Calculated properties

Within a learned potential, harmonic, on a structure that the potential relaxed and DFT didn't, ordered Zr0.2Ti0.8H (P4_2/m) (element: H) is found to have a lowest optical phonon at Γ (negative if imaginary) by a learned potential of 139 cm⁻¹, a highest phonon at Γ without the LO shift by a learned potential of 1437 cm⁻¹, a lowest phonon among the waves that double the cell (negative if imaginary) by a learned potential of 81 cm⁻¹, a most imaginary phonon (negative, or 0 if there is none) by a learned potential of 0 cm⁻¹, a top of the phonon spectrum by a learned potential of 1439 cm⁻¹ and a mean phonon frequency by a learned potential of 761 cm⁻¹. Th4BaP5 (R-3m) was studied in DFT-r2SCAN, where its density equals 7.50 g/cm³, its energy above competing phases equals 8 meV/atom, its cohesive energy equals 5.95 eV/atom and its states at Fermi level equals 0.44 per eV per atom.